Simulation summary

compound & space group & case & method & remark & result \\
\hline
SiH$_3$⁻ + Ga(SiH$_3$)$_2$ fragmentation channel of gas-phase Ga(SiH$_3$)$_3$⁻ & - & - & ωB97M-V//ωB97X-D3(BJ) & not checked against measurements & ΔE$_{diss}$(0 K) 2.80 eV \\
clean (010)-oriented β-Ga$_2$O$_3$ slab & - & reaction Ga(acnac)3* + 3 H* (on O) → Ga vacancy holding 3 H + Ga(acnac)3(g) (acnac = 4-iminopent-2-en-2-olate) at a top Ga atom (originally bonded to 3 O), in-plane supercell area: 1.37 nm2 & HSE06-D3(BJ)//r²SCAN+rVV10 & not checked against measurements; a state may be metastable; crowded by its periodic images; the surface is metastable, as it has a lower form & energy to desorb the etch product 3.53 eV \\
SiOCH model surface of methylated a-SiO$_2$ (2.8 Si-CH$_3$/nm², 1.4 OH/nm²) & - & reaction O-H* + Ru(dmbd)(CO)3 → O-Ru(CO)3(dmbd·H)* (Ru(dmbd)(CO)3 = tricarbonyl(2,3-dimethylbutadiene)ruthenium) at a full inhibitor layer of bis(dimethylamino)dimethylsilane (bound by SiMe2(NMe2)2 + H* → SiC4H12N* + C2H7N; 0.7 per nm²), 1.45 nm² periodic slab model & rev-vdW-DF2//r²SCAN+rVV10 & not checked against measurements; one patch of a glass that a learned potential made; the slab may have a lower form & transition-state energy relative to the separated reactants 2.66 eV; activation energy E$_a$ referenced to the adsorbed state 3.19 eV; shift of the transition-state energy by the inhibitor, inhibited less uninhibited surface, each at its best site 2.06 eV; ΔE$_{rxn}$ (separated reactants → adsorbed products) 1.98 eV \\
fcc Cu(111) / bcc Mo(110) junction & - & layers listed bottom to top, 11:9 commensurate supercell, up to 1% strain, close-packed directions misaligned by 5° between successive crystals & LAK + Landauer transport & the same calculation in r2SCAN missed its lab check; an idealized interface & area-normalized resistance 1.48 fΩ m²; mean reflection coefficient for electrons arriving from the bottom Cu layer 62.1 %; average electron reflection coefficient, incident from the top Mo 62.9 %; Landauer–Büttiker conductance per unit area 0.4210 ×10¹⁵ S/m² \\
aqueous Ti-O scission with H$_2$PO$_4$⁻ as the etching species (Ti(OH)$_3$-OTi(OH)$_3$ cluster for TiO$_2$) & - & alternative path (not the lowest found) with the incoming ligand adding to the metal first, 3 extra explicit waters, 1 M etchant & ωB97M-V/C-PCM//B3LYP-D4 & this method missed its lab check; the metal has fewer neighbors than in many solids, so may react far more easily than its film; the metal may hold too few waters; ωB97M-V's barriers on metals are below measured ones; forms with a further bridge, which can be much lower, were left out & ΔG‡(25 °C, largest rise from reactants or any earlier minimum) 70.2 kJ mol⁻¹ \\
GeO$_2$ on (111) germanium & - & O atom (bonded to 2 Ge at 1.75 to 1.79 Å with an angle of 135°; 0.6 Å into the amorphous GeO2 from the interface) in a stack & HSE06 ΔSCF & atoms' shifts narrowly missed their lab check; one small model of the interface & core-level shift (CLS) of O 1s from its mean binding energy at interior sites of the amorphous GeO$_2$ -1.04 eV \\
the Ni vacancy on Ni/Si-terminated δ-Ni2Si(001) & - & ideal cut, lowest-energy termination & r²SCAN + transition-state theory with r²SCAN vibrations & this method missed its lab check on pure metals' adatoms; a lower form of the defect may exist; this ideal face wouldn't be stable in equilibrium & base-10 logarithm of the defect diffusion coefficient (cm²/s) parallel to [010] at 300 °C -9.7; log10 [δ_sD_s (cm³/s)] along [010], 100 °C, stoichiometric compound -28.3; log10 [δ_sD_s (cm³/s)] along [010], 300 °C, stoichiometric compound -22.2; log10 [δ_sD_s (cm³/s)] along [010], 400 °C, stoichiometric compound -20.5 \\
cubic zirconium carbide & Fm$\bar{3}$m, #225 & Ru diffusion via vacancies, substitutional on the C site, paired with V_C & PBEsol on r²SCAN geometries & the same calculation in r2SCAN missed its lab check & activation energy of diffusion at a fixed vacancy concentration 1.61 eV \\
m-hafnium oxide & - & W$_{\mathrm{i}}$ center, charge +1, spin 1/2, about C1 symmetry, nucleus: O with 4 Hf at 2.15 to 2.42 Å and 1 W at 2.20 Å, 2.2 Å from the atom with the most spin & HSE06 hybrid DFT & - & oxygen-17 hyperfine interaction tensor eigenvalue closest to zero -2.44 MHz; intermediate-magnitude principal value of the ¹⁷O hyperfine tensor -3.18 MHz; largest-magnitude principal value of the ¹⁷O hyperfine tensor -12.0 MHz; core contribution to the ¹⁷O Fermi contact term 1.57 MHz \\
an isolated pair of neutral Ne and Cr atoms & - & lowest electronic state found & scalar-relativistic r²SCAN & - & ΔE from the lowest to the next-lowest electronic configuration found at R = 0.15 Å 0.78 eV; ΔE from the lowest to the next-lowest electronic configuration found at R = 0.2 Å 0.25 eV; ΔE from the lowest to the next-lowest electronic configuration found at R = 0.25 Å 0.44 eV; ΔE from the lowest to the next-lowest electronic configuration found at R = 0.4 Å 0.65 eV; ΔE from the lowest to the next-lowest electronic configuration found at R = 0.45 Å 0.73 eV; ΔE from the lowest to the next-lowest electronic configuration found at R = 0.5 Å 0.42 eV \\
non-crystalline In-Zn oxide of metal composition In:Zn = 1:5 & - & Zn atom (bonded to 3 O at 1.91 to 1.97 Å), defect-free quenched configuration #2 & HSE06 on r²SCAN geometries & such values missed their lab check; a learned potential made the glass & nuclear quadrupole coupling constant C_Q of ⁶⁷Zn 45.4 MHz \\
clean Cu(111) & - & intact adsorbed PMe3, surface coverage 1.14 nm⁻² & r²SCAN on r²SCAN+rVV10 geometries & - & work function with the adsorbate present 3.48 eV \\
asymmetric 60° GB with boundary planes ($\bar{9}$ 3 4) and ($\bar{5}$ $\bar{1}$ 20) in WSi$_2$ with the C11b structure & - & - & r2SCAN meta-GGA & - & distance from the center of the largest interstitial hole to the nearest nucleus 2.18 angstrom \\
SrTiO$_3$ with the perovskite structure & - & (110) film at +2% biaxial strain, space group Cc, pseudocubic axes a ≤ b, single domain at 0 K and fixed strain & DFT-LDA & the same calculation in r2SCAN+rVV10 missed its lab check; a very soft mode makes the permittivity uncertain normal to the film; the cell is polar, so this may be a frozen ferroelectric's response; its symmetry isn't settled; omits the quantum motion that keeps real SrTiO3 non-polar & static relative permittivity ε$_r$ (lowest principal value) 103; lower bound on the middle principal static permittivity 170; static relative permittivity ε$_r$ (maximum principal value) 290 \\
bond scission of adsorbed CHCHCHCHCCHC that gives CHCCHCHCCHC* and H* on ruthenium (10$\bar{1}$1) & - & - & optB88-vdW//rev-vdW-DF2 & the same calculation in rev-vdW-DF2 missed its lab check; close to its periodic image, so may depend on the cell's size & barrier height from the adsorbed reactant to the transition state 0.35 eV \\
SiC & F-43m & interstitial Li at the extrinsic stacking fault on (111), charge +1 & r2SCAN meta-GGA & not checked against measurements & ΔE$_{seg}$ (most stable site in or adjacent to the polar fault vs. the side where the guest is lower in energy, < 0 if bound) 0.121 eV \\